DFT (r2SCAN) gives Sc3InAl2 (P4/mmm, #123) a Sc 3d partial density of states at the Fermi level per eV per Sc atom of 0.73, an In 5s partial density of states at the Fermi level per eV per In atom of 0.008, an In 5p partial density of states at the Fermi level per eV per In atom of 0.21 and an Al 3p partial density of states at the Fermi level per eV per Al atom of 0.13. DFT (r2SCAN) predicts that AgCu2AlSe4 (I-42m, #121) has an Ag 4d partial density of states at the Fermi level per eV per Ag atom of 0.43, a Cu 3d partial density of states at the Fermi level per eV per Cu atom of 0.84, an Al 3p partial density of states at the Fermi level per eV per Al atom of 0.068 and a Se 4p partial density of states at the Fermi level per eV per Se atom of 1.00. DFT (r2SCAN) predicts that AcCu2Al (R-3m, #166) has an Ac 6d partial density of states at the Fermi level per eV per Ac atom of 1.21, an Ac 5f partial density of states at the Fermi level per eV per Ac atom of 0.10, a Cu 3d partial density of states at the Fermi level per eV per Cu atom of 0.095 and an Al 3p partial density of states at the Fermi level per eV per Al atom of 0.55. DFT (r2SCAN) predicts that SrIr2SnSb (P4/nmm) has a Sr 4d partial density of states at the Fermi level per eV per Sr atom of 0.47, an Ir 5d partial density of states at the Fermi level per eV per Ir atom of 0.62, a Sn 5s partial density of states at the Fermi level per eV per Sn atom of 0.027, a Sn 5p partial density of states at the Fermi level per eV per Sn atom of 0.54, a Sb 5s partial density of states at the Fermi level per eV per Sb atom of 0.030 and a Sb 5p partial density of states at the Fermi level per eV per Sb atom of 0.32. DFT (r2SCAN) predicts that Ba3Pd4Zn7 (C2/m, #12) has a Ba 5d partial density of states at the Fermi level per eV per Ba atom of 0.65, a Pd 4d partial density of states at the Fermi level per eV per Pd atom of 0.15 and a Zn 3d partial density of states at the Fermi level per eV per Zn atom of 0.006. DFT (r2SCAN) gives SrLaPt2P2 (P6_3/mmc, #194) a Sr 4d partial density of states at the Fermi level per eV per Sr atom of 0.11, a La 5d partial density of states at the Fermi level per eV per La atom of 0.19, a La 4f partial density of states at the Fermi level per eV per La atom of 0.043, a Pt 5d partial density of states at the Fermi level per eV per Pt atom of 0.18 and a P 3p partial density of states at the Fermi level per eV per P atom of 0.20. DFT (r2SCAN) predicts that Zr6NbIn5 (Cmmm) has a Zr 4d partial density of states at the Fermi level per eV per Zr atom of 0.89, a Nb 4d partial density of states at the Fermi level per eV per Nb atom of 0.75, an In 5s partial density of states at the Fermi level per eV per In atom of 0.014 and an In 5p partial density of states at the Fermi level per eV per In atom of 0.21. DFT (r2SCAN) gives Au6Ga2Sn (C2/m) an Au 5d partial density of states at the Fermi level per eV per Au atom of 0.093, a Ga 4s partial density of states at the Fermi level per eV per Ga atom of 0.12, a Ga 4p partial density of states at the Fermi level per eV per Ga atom of 0.38, a Sn 5s partial density of states at the Fermi level per eV per Sn atom of 0.076 and a Sn 5p partial density of states at the Fermi level per eV per Sn atom of 0.49. DFT (r2SCAN) gives LaNiCuSn2 (P4/nmm, #129) a La 5d partial density of states at the Fermi level per eV per La atom of 0.65, a La 4f partial density of states at the Fermi level per eV per La atom of 0.084, a Ni 3d partial density of states at the Fermi level per eV per Ni atom of 0.69, a Cu 3d partial density of states at the Fermi level per eV per Cu atom of 0.090, a Sn 5s partial density of states at the Fermi level per eV per Sn atom of 0.047 and a Sn 5p partial density of states at the Fermi level per eV per Sn atom of 0.32. DFT (r2SCAN) gives V6BP2 (P-62m, #189) a V 3d partial density of states at the Fermi level per eV per V atom of 0.79, a B 2p partial density of states at the Fermi level per eV per B atom of 0.064 and a P 3p partial density of states at the Fermi level per eV per P atom of 0.079. DFT (r2SCAN) predicts that Nb4GeC2S (P-6m2, #187) has a Nb 4d partial density of states at the Fermi level per eV per Nb atom of 0.69, a Ge 4s partial density of states at the Fermi level per eV per Ge atom of 0.024, a Ge 4p partial density of states at the Fermi level per eV per Ge atom of 0.29, a C 2p partial density of states at the Fermi level per eV per C atom of 0.091 and a S 3p partial density of states at the Fermi level per eV per S atom of 0.13. DFT (r2SCAN) predicts that Rh3Pt3Sn2 (Pmmm, #47) has a Rh 4d partial density of states at the Fermi level per eV per Rh atom of 0.94, a Pt 5d partial density of states at the Fermi level per eV per Pt atom of 0.46, a Sn 5s partial density of states at the Fermi level per eV per Sn atom of 0.16 and a Sn 5p partial density of states at the Fermi level per eV per Sn atom of 0.076.